r²SCAN gives Sr2Au3Ga4Bi (space group P-4m2) a lattice constant a of 4.539 Å and a lattice constant c of 11.07 Å.